Task: estimate the DFT-PBEsol result for LuSeO₃F in P2₁/m.
Answer: theoretical bandgap energy 3.7 eV

Q: What does DFT-PBEsol give for a neutral vacant yttrium site in MgY₃N in Pm-3m (40-atom supercell, referenced to the pure elements)?
A: The defect formation energy is 2.6 eV.

Q: What does DFT (r2SCAN) give for the (100) surface of CrRh2Co in I4/mmm (5.6 Å film)?
A: The near-Fermi-level density of states (DOS, window half-width ≈ 0.2 eV) is 1.200 states/eV per atom, the spin polarization near the Fermi level is 15.60 % and the largest local magnetic moment (spin contribution) is 3.392 μ_B.

Q: What does DFT-PBEsol give for La2YLuO6 in R3?
A: The theoretical bandgap energy is 3.9 eV.

Q: What does HSE06+D3 give for an atomically thin sheet of VTeI in P2₁/m (1L)?
A: The largest local magnetic moment (spin contribution) is 2.237 μ_B.

Q: What does PET-OMat-S (machine-learned potential) give for a (100)-oriented BeCdSe₂ surface in Pna2₁ (t_film = 16.8 Å)?
A: The specific surface energy is 0.3 J/m2.

Q: What does DFT-PBEsol give for Y₃Pt₁₂Sn in P4/mmm?
A: The near-Fermi-level density of states (DOS, window half-width ≈ 0.4 eV) is 0.580 states/eV per atom.

Task: estimate the DFT-PBEsol result for ordered GaP₀.₇₅Sb₀.₂₅ in Cm.
Answer: volume per atom 22 Å³ per atom

Q: What does DFT (r2SCAN) give for a (110)-oriented Ta₅Mo₄Ni surface in P4/mmm (t_film = 6.8 Å)?
A: The work function φ is 4.8 eV.

Task: estimate the HSE06+D3 result for BiSe₂ in C2/m.
Answer: theoretical minimum direct energy gap 1.368 eV

Q: What does PET-MAD-S 1.6 (machine-learned potential) give for the (11-20) surface of FrPbCO3F in P-6m2 (5.4 Å film)?
A: The specific surface energy is 0.2 J/m2.

Q: What does hybrid DFT (HSE06) give for the (110) surface of RuPtZnAl in F-43m (17.0 Å film) (remark: doubtful: it includes the strain energy of another functional's geometry)?
A: The specific surface energy is 2.1 J/m2.

Task: estimate the DFT-PBEsol result for ordered Cd₀.₂Zn₀.₈Se₀.₂Te₀.₈ in R3m.
Answer: electron band mass 0.08 mₑ

Q: What does DFT (r2SCAN) give for a (100)-oriented Ag₂GaAl₆ surface in C2/m (t_film = 16.9 Å)?
A: The work function φ is 4.1 eV.

Task: estimate the PET-OMAD-S (machine-learned potential) result for a (0001)-oriented YPt₂Pd₃ surface in R-3m (t_film = 7.0 Å).
Answer: specific surface energy 1.4 J/m2

Q: What does r2SCAN+D3(BJ) give for a (001)-oriented ScNbB₃ surface in Cmcm (t_film = 9.3 Å)?
A: The work function φ is 3.8 eV.

Q: What does SCAN+rVV10 give for RhPtAl₂ in Cmmm?
A: The near-Fermi-level density of states (DOS, window half-width ≈ 0.4 eV) is 0.289 states/eV per atom.

Q: What does DFT (r2SCAN) give for the neutral iron self-interstitial in BaFe₂C₂ in I4/mmm (25-atom supercell, referenced to the pure elements) (remark: doubtful: it includes the strain energy of another functional's geometry)?
A: The defect formation energy is 3.0 eV.

Q: What does PBEsol0 give for a neutral vacant rubidium site (site 2 of 3) in ordered Rb₁.₅K₀.₅CuP in Pm (32 atoms per supercell) (remark: doubtful)?
A: The net spin magnetic moment per cell is 1 μ_B.

Q: What does DFT (r2SCAN) give for silver substituting for zinc in TiFe₄Zn in F-43m (1 out of 4) (remark: doubtful)?
A: The near-Fermi-level density of states (DOS, window half-width ≈ 0.4 eV) is 0.711 states/eV per atom, the spin polarization near the Fermi level is -46.65 %, the net spin magnetic moment per cell is 31.61 μ_B and the largest local magnetic moment (spin contribution) is 2.547 μ_B.

Q: What does DFT (r2SCAN) give for YbNiGa in Pnma?
A: The lattice parameter a is 6.807 angstrom, the b lattice parameter is 4.233 angstrom, the c is 7.244 angstrom, the density is 9.593 g/cm3, the ⟨d_NN⟩ is 2.609 angstrom and the minimum atomic pair distance r_min is 2.488 angstrom.

Q: What does PET-OMAD-S (machine-learned potential) give for NbMoAs₃ in Cm?
A: The v_t (polycrystal) is 2.878 km s⁻¹ and the Debye temperature (elastic) is 365.6 K.

Q: What does hybrid DFT (HSE06) give for the (100) surface of W2CoPt in I4/mmm (7.5 Å film)?
A: The near-Fermi-level density of states (DOS, window half-width ≈ 0.2 eV) is 0.514 states/eV per atom.

Q: What does DFT-PBEsol give for a (100)-oriented MnAuZn₂ surface in I-4m2 (t_film = 4.0 Å)?
A: The work function φ is 4.3 eV.

Task: estimate the HSE12 result for In6Se3S2 in C2/m.
Answer: near-Fermi-level density of states (DOS, window half-width ≈ 0.4 eV) 0.161 states/eV per atom

Q: What does hybrid DFT (HSE06) give for a neutral vacant molybdenum site in a sheet of MnTeMoO₆ (36 atoms per supercell) (remark: doubtful: the result may have an error that comes from the set-up or the analysis)?
A: The mean outward displacement of first-shell atoms from the defect site is 0.080 angstrom and the maximum change in position of a host atom is 0.983 angstrom.

Q: What does DFT-PBEsol give for a neutral Ti vacancy (site 2 of 2) in Ti3NbPt12 in P4/mmm (32-atom cell, from the pure elements)?
A: The defect formation energy is 2.6 eV.

Q: What does DFT-PBEsol give for neutral antisite silver on the tin sublattice in Ag₇Sn in Fm-3m (Ag-rich limit, 32-atom supercell)?
A: The defect formation energy is 0.1 eV.

Task: estimate the hybrid DFT (HSE06) result for a (11-20)-oriented CaPdSeO₆ surface in P312 (t_film = 5.0 Å).
Answer: theoretical minimum direct energy gap 2.407 eV

Q: What does DFT (r2SCAN) give for Sc5GeTe5 in P-1?
A: The lattice parameter a is 5.811 angstrom, the b lattice parameter is 7.113 angstrom and the c is 8.187 angstrom.

Q: What does HISS+SOC give for an atomically thin sheet of In₂PbF₄ in I4/mmm (4 monolayers)?
A: The theoretical minimum direct energy gap is 2.407 eV.

Task: estimate the DFT-PBEsol result for a (100)-oriented BaIrPtGa₂ surface in P4/nmm (t_film = 4.4 Å).
Answer: near-Fermi-level density of states (DOS, window half-width ≈ 0.2 eV) 0.592 states/eV per atom